| Formula | Symmetry | Case | Functional | Remark | Result |
|---|---|---|---|---|---|
| F penetration into W(110) | - | F coverage 10.5 nm⁻² (6 per cell), least strongly bound atom, lowest-energy adsorption site → lowest-energy subsurface site (depth ≤ 2.15 Å), others stay on the surface | r²SCAN+rVV10 on rescaled rev-vdW-DF2 geometries | not checked against measurements; the saddle leads to a state with another adatom moved | overall activation barrier E_a (not ZPE-corrected) 5.39 eV |
| reaction H2* + I* → HI* + H* on Sc/Si-terminated ScSi(010) (axes c < a < b) | - | - | harmonic transition-state theory on r²SCAN+rVV10//rev-vdW-DF2 | the same calculation in rev-vdW-DF2 missed its lab check on barriers | log10 of the forward rate constant in s⁻¹ at 200 °C, per site at unit coverages -9.5; log10 of the forward rate constant in s⁻¹ at 300 °C, per site at unit coverages -5.9; log10 of the forward rate constant in s⁻¹ at 400 °C, per site at unit coverages -3.4; log10 k_b (s⁻¹ per site, unit coverages) at 300 °C 12.2 |
| Ti2N | P42/mnm | S migration by the interstitial mechanism, at rest S takes a site of N and pushes that atom out, in the fastest direction, along [001], under 1 bar each of H2S and H2, as if the solution stayed dilute and no compound formed | PBEsol + harmonic transition-state theory on rescaled r²SCAN geometries and vibrations | not checked against measurements; the lowest interstitial has a host atom off its site, which may take a high barrier to reach; in the undisturbed crystal it would dissolve less, bind to vacancies more strongly and perhaps move faster; one saddle of the network is mostly a move of host atoms, with an assumed prefactor; reaching this path from the most stable site may cost more; beyond the dilute limit, so only a formal value | log10 permeability in atoms/(m·s) at 100 °C 11.7 |
| InMe3 adsorbed on graphite(0001) | - | molecular adsorbate, areal density 0.77 nm⁻² | r²SCAN+rVV10 | - | minimum nonbonded In(ads)···C(surf) distance 3.19 Å |